Relaxed structures from a DFT study of interstitial Si at the C core of the 90° Shockley partial in SiC (F-43m)

They can include metastable forms and reference structures, such as a clean host or a free molecule. Learned potentials proposed many of the starting structures, and made any amorphous part.

The defect in the perfect supercell (C288Si289, charge +1, net moment 1 μB), relaxed in r2SCAN:
577
Lattice="16.0065 -15.0911 0 16.0065 15.0911 0 0 0 12.3218" pbc="T T T"
C 19.556 -8.183 0
Si 21.33 -7.558 0.001
C 15.993 -5.666 0
C 21.316 -5.677 0.006
Si 23.086 -5.056 0.007
Si 17.766 -5.039 0.001
C 17.753 -3.152 0.001
C 22.891 -3.199 0.049
C 12.442 -3.149 -0.001
Si 14.216 -2.52 0
Si 19.515 -2.521 0.001
C 14.222 -0.633 0.001
C 19.542 -0.637 0.005
Si 10.671 -0.003 -0.001
Si 15.997 -0.004 0.003
Si 21.308 0.008 0.014
Si 26.77 0.032 0.003
C 16.004 1.882 0.001
C 21.335 1.885 0.004
Si 17.781 2.511 0.002
Si 23.114 2.505 0.005
C 23.12 4.39 -0.001
Si 19.562 5.027 -0.001
Si 24.149 -2.251 0.863
Si 15.132 -12.573 1.536
C 15.12 -10.692 1.537
C 20.456 -10.691 1.538
Si 11.56 -10.065 1.538
Si 16.897 -10.065 1.538
C 11.557 -8.181 1.537
C 16.888 -8.182 1.539
C 22.23 -8.175 1.54
Si 13.334 -7.551 1.538
Si 18.662 -7.557 1.541
C 8.004 -5.665 1.536
C 13.33 -5.666 1.539
C 18.647 -5.675 1.544
C 24.002 -5.647 1.542
Si 25.787 -5.056 1.512
Si 9.78 -5.035 1.537
Si 15.105 -5.037 1.541
C 15.1 -3.151 1.542
C 4.455 -3.148 1.533
C 9.78 -3.149 1.537
C 25.811 -3.13 1.504
Si 6.232 -2.518 1.535
Si 11.556 -2.519 1.539
Si 16.871 -2.521 1.547
Si 27.662 -2.482 1.533
C 0.905 -0.631 1.534
C 6.231 -0.631 1.536
C 11.558 -0.632 1.539
C 16.884 -0.635 1.545
Si 2.683 -0.001 1.535
Si 8.008 -0.002 1.538
Si 13.335 -0.004 1.541
Si 29.388 0.014 1.541
C 2.676 1.884 1.536
C 8.007 1.885 1.538
C 13.338 1.883 1.539
C 18.67 1.881 1.544
C 24.004 1.874 1.547
C 29.359 1.891 1.535
Si 4.454 2.513 1.538
Si 9.784 2.513 1.538
Si 15.116 2.511 1.54
Si 20.446 2.514 1.547
Si 25.786 2.511 1.545
C 9.784 4.402 1.537
C 15.119 4.397 1.535
C 20.451 4.398 1.54
C 25.787 4.393 1.537
Si 6.228 5.027 1.539
Si 11.563 5.026 1.535
Si 16.897 5.026 1.537
Si 22.23 5.026 1.539
C 11.564 6.917 1.53
C 16.9 6.913 1.532
C 22.232 6.91 1.536
Si 8.001 7.542 1.539
Si 13.346 7.538 1.529
Si 18.678 7.541 1.534
Si 24.01 7.54 1.536
C 13.349 9.429 1.524
C 18.68 9.428 1.531
Si 15.132 10.056 1.526
Si 20.459 10.057 1.533
C 15.138 11.945 1.527
Si 16.918 12.575 1.531
Si 20.414 -5.055 1.55
C 20.32 -3.17 1.581
C 22.151 -0.612 1.571
C 27.603 -0.605 1.56
Si 18.658 -0.005 1.55
Si 23.969 -0.01 1.628
Si 22.02 -2.525 1.653
C 16.015 -13.207 3.076
Si 17.794 -12.578 3.077
C 12.451 -10.692 3.078
C 17.787 -10.693 3.078
Si 14.23 -10.063 3.078
Si 19.565 -10.066 3.079
C 8.891 -8.18 3.077
C 14.223 -8.18 3.079
C 19.558 -8.18 3.08
Si 10.669 -7.55 3.078
Si 16 -7.552 3.08
Si 21.334 -7.554 3.081
C 10.667 -5.665 3.078
C 15.991 -5.667 3.083
C 21.324 -5.667 3.083
Si 7.117 -5.035 3.075
Si 12.443 -5.035 3.08
Si 17.763 -5.039 3.088
Si 23.097 -5.042 3.101
C 17.736 -3.152 3.101
C 23.054 -3.168 3.135
C 7.118 -3.148 3.075
C 12.441 -3.149 3.08
C 28.475 -3.149 3.065
Si 3.571 -2.518 3.073
Si 8.894 -2.519 3.077
Si 14.216 -2.52 3.084
Si 19.49 -2.518 3.124
Si 24.835 -2.461 3.117
C 3.567 -0.632 3.075
C 8.895 -0.632 3.078
C 14.221 -0.634 3.082
C 19.532 -0.634 3.103
C 24.916 -0.586 3.143
C 30.255 -0.632 3.076
Si 0.021 -0.001 3.075
Si 5.345 -0.002 3.076
Si 10.671 -0.003 3.079
Si 15.997 -0.004 3.086
Si 21.298 0.017 3.116
Si 26.692 0.021 3.105
C 5.341 1.885 3.078
C 10.672 1.885 3.078
C 16.004 1.882 3.081
C 21.331 1.894 3.096
C 26.683 1.893 3.08
Si 7.119 2.513 3.078
Si 12.45 2.511 3.078
Si 17.78 2.512 3.084
Si 23.11 2.518 3.093
Si 28.465 2.519 3.078
C 7.117 4.401 3.079
C 12.452 4.399 3.075
C 17.785 4.397 3.078
C 23.119 4.399 3.081
Si 8.895 5.028 3.077
Si 14.231 5.024 3.074
Si 19.563 5.028 3.08
Si 24.897 5.027 3.079
C 8.894 6.92 3.076
C 14.233 6.912 3.069
C 19.566 6.913 3.075
Si 10.672 7.544 3.068
Si 16.013 7.54 3.07
Si 21.344 7.541 3.076
C 10.671 9.445 3.057
C 16.016 9.427 3.066
C 21.346 9.427 3.073
Si 12.459 10.053 3.06
Si 17.796 10.056 3.07
C 17.799 11.943 3.07
Si 14.258 12.576 3.068
Si 15.126 -12.578 4.616
C 15.119 -10.694 4.617
C 20.456 -10.692 4.619
Si 11.56 -10.063 4.619
Si 16.898 -10.064 4.618
C 11.558 -8.18 4.618
C 16.892 -8.179 4.62
C 22.231 -8.175 4.62
Si 13.335 -7.55 4.619
Si 18.669 -7.55 4.621
C 8.003 -5.664 4.616
C 13.331 -5.665 4.621
C 18.663 -5.663 4.624
C 24.009 -5.663 4.623
Si 9.78 -5.034 4.618
Si 15.105 -5.035 4.624
Si 20.438 -5.033 4.628
Si 25.784 -5.031 4.604
C 4.458 -3.148 4.612
C 9.78 -3.148 4.618
C 15.097 -3.149 4.629
C 20.421 -3.144 4.641
C 25.783 -3.142 4.598
Si 6.233 -2.518 4.615
Si 11.555 -2.519 4.62
Si 16.866 -2.519 4.637
Si 27.57 -2.515 4.6
C 0.904 -0.633 4.614
C 6.232 -0.631 4.616
C 11.558 -0.632 4.62
C 16.88 -0.632 4.631
C 22.219 -0.627 4.639
C 27.581 -0.633 4.619
Si 2.682 -0.002 4.615
Si 8.008 -0.002 4.618
Si 13.334 -0.004 4.622
Si 18.653 0 4.639
Si 29.361 -0.002 4.616
C 2.675 1.884 4.617
C 8.007 1.885 4.618
C 13.338 1.883 4.619
C 18.667 1.885 4.628
C 24.002 1.896 4.633
C 29.352 1.882 4.615
Si 4.453 2.513 4.618
Si 9.784 2.513 4.618
Si 15.115 2.51 4.62
Si 20.444 2.52 4.633
Si 25.786 2.518 4.622
C 9.784 4.402 4.617
C 15.119 4.396 4.614
C 20.45 4.402 4.624
C 25.788 4.399 4.62
Si 6.227 5.028 4.619
Si 11.563 5.027 4.613
Si 16.897 5.025 4.617
Si 22.229 5.029 4.622
C 11.563 6.918 4.606
C 16.901 6.911 4.611
C 22.232 6.913 4.618
Si 8.003 7.541 4.62
Si 13.345 7.538 4.606
Si 18.679 7.541 4.614
Si 24.01 7.542 4.617
C 13.347 9.427 4.598
C 18.683 9.427 4.61
Si 15.13 10.053 4.604
Si 20.461 10.056 4.613
C 15.135 11.941 4.602
Si 16.916 12.572 4.608
Si 22.194 -2.517 4.667
Si 23.999 0.021 4.659
C 28.472 -3.152 6.122
Si 24.895 -2.515 6.149
C 14.235 6.908 6.145
Si 10.675 7.539 6.147
Si 16.014 7.538 6.148
C 10.677 9.428 6.138
C 16.02 9.424 6.141
Si 12.46 10.051 6.135
Si 17.799 10.056 6.147
C 17.808 11.942 6.143
Si 14.249 12.571 6.137
C 16.014 -13.208 6.155
Si 17.794 -12.578 6.157
C 12.451 -10.695 6.157
C 17.788 -10.692 6.158
Si 14.23 -10.064 6.158
Si 19.567 -10.063 6.159
C 8.891 -8.179 6.159
C 14.226 -8.179 6.159
C 19.563 -8.176 6.16
Si 10.669 -7.549 6.158
Si 16.003 -7.549 6.16
Si 21.341 -7.547 6.161
C 10.667 -5.664 6.159
C 15.999 -5.663 6.162
C 21.339 -5.659 6.164
Si 7.117 -5.034 6.156
Si 12.443 -5.034 6.16
Si 17.775 -5.033 6.166
Si 23.116 -5.032 6.164
C 7.118 -3.148 6.156
C 12.439 -3.148 6.162
C 17.769 -3.147 6.172
C 23.117 -3.143 6.183
Si 3.575 -2.518 6.15
Si 8.893 -2.518 6.158
Si 14.213 -2.519 6.166
Si 19.543 -2.515 6.18
C 3.57 -0.632 6.154
C 8.894 -0.632 6.158
C 14.219 -0.632 6.164
C 19.553 -0.629 6.175
C 24.9 -0.631 6.174
C 30.25 -0.634 6.15
Si 0.017 -0.002 6.153
Si 5.346 -0.002 6.156
Si 10.67 -0.003 6.16
Si 15.995 -0.002 6.168
Si 21.329 0.003 6.179
Si 26.681 -0.002 6.155
C 5.342 1.885 6.158
C 10.672 1.885 6.159
C 16.002 1.884 6.163
C 21.337 1.887 6.172
C 26.68 1.881 6.158
Si 7.119 2.513 6.158
Si 12.45 2.511 6.157
Si 17.779 2.514 6.166
Si 23.113 2.521 6.17
Si 28.461 2.512 6.156
C 7.117 4.401 6.159
C 12.452 4.397 6.152
C 17.784 4.399 6.16
C 23.118 4.402 6.165
Si 8.895 5.027 6.158
Si 14.231 5.022 6.152
Si 19.562 5.03 6.162
Si 24.898 5.029 6.16
C 8.895 6.915 6.158
C 19.565 6.914 6.157
Si 21.344 7.542 6.158
C 21.346 9.427 6.155
Si 27.589 -2.522 7.65
Si 15.127 -12.578 7.695
C 15.12 -10.693 7.697
C 20.457 -10.69 7.699
Si 11.561 -10.064 7.697
Si 16.899 -10.063 7.698
C 11.559 -8.18 7.698
C 16.895 -8.177 7.7
C 22.233 -8.173 7.701
Si 13.336 -7.55 7.699
Si 18.673 -7.548 7.701
C 8.003 -5.664 7.698
C 13.333 -5.664 7.7
C 18.671 -5.661 7.704
C 24.014 -5.659 7.702
Si 9.779 -5.034 7.699
Si 15.109 -5.034 7.702
Si 20.448 -5.032 7.706
Si 25.797 -5.041 7.678
C 25.804 -3.152 7.662
C 4.456 -3.148 7.693
C 9.779 -3.148 7.699
C 15.104 -3.148 7.704
C 20.448 -3.144 7.715
Si 6.232 -2.518 7.696
Si 11.554 -2.519 7.701
Si 16.878 -2.518 7.707
Si 22.227 -2.514 7.72
C 0.909 -0.632 7.689
C 6.231 -0.631 7.697
C 11.556 -0.632 7.701
C 16.887 -0.631 7.707
C 22.228 -0.63 7.717
C 27.581 -0.638 7.687
Si 2.685 0 7.693
Si 8.008 -0.002 7.698
Si 13.332 -0.003 7.702
Si 18.663 0 7.711
Si 24.006 -0.002 7.705
Si 29.363 -0.003 7.688
C 2.677 1.885 7.696
C 8.007 1.885 7.699
C 13.337 1.884 7.7
C 18.669 1.885 7.707
C 24.01 1.881 7.707
C 29.353 1.881 7.695
Si 4.455 2.514 7.697
Si 9.784 2.512 7.699
Si 15.114 2.512 7.701
Si 20.446 2.514 7.709
Si 25.789 2.514 7.697
C 9.785 4.4 7.698
C 15.118 4.398 7.696
C 20.451 4.399 7.704
C 25.789 4.396 7.699
Si 6.228 5.029 7.699
Si 11.565 5.021 7.692
Si 16.896 5.027 7.698
Si 22.229 5.028 7.704
C 11.569 6.906 7.684
C 16.899 6.913 7.692
C 22.231 6.912 7.7
Si 8.005 7.543 7.699
Si 13.349 7.531 7.682
Si 18.678 7.543 7.695
Si 24.009 7.542 7.698
C 13.359 9.416 7.667
C 18.681 9.428 7.691
Si 15.139 10.051 7.677
Si 20.46 10.057 7.694
C 15.162 11.939 7.66
Si 16.93 12.573 7.678
C 28.563 -3.173 9.131
C 16.018 -13.205 9.235
Si 17.797 -12.576 9.236
C 12.452 -10.695 9.237
C 17.79 -10.69 9.238
Si 14.231 -10.063 9.237
Si 19.568 -10.062 9.239
C 8.891 -8.182 9.238
C 14.226 -8.179 9.239
C 19.565 -8.175 9.242
Si 10.669 -7.55 9.238
Si 16.003 -7.549 9.24
Si 21.342 -7.546 9.241
C 10.667 -5.665 9.239
C 15.999 -5.664 9.241
C 21.343 -5.657 9.246
Si 7.116 -5.034 9.237
Si 12.444 -5.035 9.24
Si 17.774 -5.034 9.242
Si 23.122 -5.031 9.244
C 7.117 -3.148 9.237
C 12.441 -3.149 9.24
C 17.768 -3.148 9.243
Si 3.573 -2.517 9.233
Si 8.893 -2.519 9.239
Si 14.216 -2.519 9.242
Si 19.54 -2.518 9.246
Si 24.915 -2.519 9.187
C 3.569 -0.631 9.235
C 8.894 -0.632 9.239
C 14.221 -0.632 9.242
C 24.913 -0.641 9.242
C 30.265 -0.634 9.222
Si 0.028 0.002 9.229
Si 5.346 -0.001 9.237
Si 10.67 -0.003 9.241
Si 15.996 -0.002 9.244
Si 26.695 0.002 9.219
C 5.342 1.886 9.238
C 10.672 1.884 9.24
C 16.002 1.884 9.242
C 21.34 1.881 9.25
C 26.684 1.88 9.236
Si 7.119 2.514 9.239
Si 12.449 2.511 9.239
Si 17.779 2.513 9.244
Si 23.118 2.508 9.246
Si 28.465 2.514 9.234
C 7.118 4.402 9.239
C 12.452 4.398 9.236
C 17.784 4.399 9.24
C 23.121 4.392 9.244
Si 8.895 5.028 9.239
Si 14.23 5.024 9.235
Si 19.561 5.029 9.241
Si 24.899 5.025 9.239
C 8.897 6.918 9.239
C 14.234 6.911 9.229
C 19.565 6.914 9.237
Si 10.682 7.527 9.221
Si 16.013 7.54 9.231
Si 21.343 7.542 9.238
C 10.694 9.409 9.206
C 16.017 9.428 9.225
C 21.345 9.428 9.236
Si 12.481 10.03 9.2
Si 17.797 10.057 9.23
C 17.803 11.944 9.227
Si 14.307 12.572 9.19
C 23.134 -3.143 9.267
C 19.556 -0.632 9.25
Si 21.331 -0.001 9.251
C 25.967 -3.209 10.575
Si 27.776 -2.533 10.632
Si 25.82 -5.071 10.742
C 27.617 -0.633 10.743
Si 15.134 -12.573 10.776
C 15.121 -10.691 10.778
C 20.458 -10.689 10.78
Si 11.561 -10.065 10.777
Si 16.9 -10.063 10.779
C 11.557 -8.181 10.778
C 16.893 -8.178 10.78
C 22.234 -8.171 10.782
Si 13.335 -7.55 10.779
Si 18.669 -7.551 10.781
C 8.003 -5.665 10.777
C 13.331 -5.665 10.78
C 18.663 -5.664 10.783
C 24.02 -5.64 10.788
Si 9.78 -5.035 10.778
Si 15.107 -5.036 10.78
Si 20.437 -5.037 10.784
C 4.455 -3.147 10.775
C 9.78 -3.149 10.779
C 15.102 -3.149 10.781
C 20.419 -3.149 10.784
Si 6.231 -2.518 10.777
Si 11.555 -2.519 10.78
Si 16.874 -2.52 10.782
Si 22.185 -2.52 10.782
C 0.907 -0.629 10.772
C 6.231 -0.631 10.778
C 11.558 -0.632 10.781
C 16.884 -0.633 10.784
C 22.227 -0.637 10.803
Si 2.685 0 10.775
Si 8.007 -0.002 10.779
Si 13.334 -0.004 10.782
Si 18.659 -0.003 10.785
Si 24 -0.013 10.758
Si 29.397 0.009 10.763
C 2.677 1.886 10.777
C 8.007 1.885 10.779
C 13.337 1.883 10.781
C 18.67 1.882 10.785
C 24.016 1.865 10.791
C 29.36 1.887 10.775
Si 4.455 2.515 10.778
Si 9.784 2.513 10.78
Si 15.115 2.511 10.781
Si 20.446 2.515 10.785
Si 25.791 2.509 10.774
C 9.784 4.402 10.779
C 15.118 4.398 10.777
C 20.451 4.398 10.781
C 25.788 4.391 10.779
Si 6.229 5.03 10.78
Si 11.564 5.024 10.776
Si 16.896 5.027 10.779
Si 22.23 5.024 10.782
C 11.567 6.912 10.77
C 16.899 6.913 10.774
C 22.232 6.91 10.778
Si 8.007 7.547 10.781
Si 13.348 7.535 10.768
Si 18.678 7.542 10.776
Si 24.009 7.54 10.778
C 13.353 9.426 10.758
C 18.68 9.429 10.773
Si 15.136 10.056 10.764
Si 20.459 10.057 10.775
C 15.148 11.945 10.756
Si 16.925 12.575 10.767
Si 25.96 -2.295 12.069
C 16.018 -13.205 12.316
Si 17.796 -12.577 12.317
C 12.452 -10.692 12.318
C 17.787 -10.693 12.319
Si 14.232 -10.062 12.318
Si 19.564 -10.067 12.32
C 8.891 -8.183 12.318
C 14.224 -8.18 12.319
Si 10.668 -7.551 12.318
Si 16.001 -7.551 12.32
C 10.667 -5.666 12.319
Si 7.116 -5.035 12.317
Si 12.443 -5.036 12.32
C 28.51 -3.153 12.28
C 7.117 -3.148 12.317
Si 3.571 -2.517 12.315
Si 8.894 -2.519 12.319
C 24.931 -0.65 12.317
C 3.568 -0.631 12.316
C 8.894 -0.632 12.319
C 30.259 -0.627 12.313
Si 0.026 0.003 12.314
Si 5.345 -0.001 12.318
C 5.342 1.885 12.319
C 10.672 1.885 12.32
C 26.687 1.889 12.317
Si 7.119 2.514 12.319
Si 12.45 2.511 12.32
Si 28.476 2.522 12.317
C 7.118 4.402 12.32
C 12.452 4.399 12.317
C 17.785 4.397 12.32
Si 8.895 5.028 12.319
Si 14.231 5.025 12.317
Si 24.897 5.024 12.319
C 8.896 6.92 12.32
C 14.233 6.913 12.311
C 19.565 6.913 12.316
Si 10.678 7.535 12.31
Si 16.013 7.541 12.313
Si 21.344 7.541 12.317
C 10.684 9.434 12.3
C 16.015 9.429 12.308
C 21.345 9.427 12.316
Si 12.476 10.045 12.3
Si 17.796 10.057 12.312
C 17.799 11.945 12.312
Si 14.283 12.579 12.302
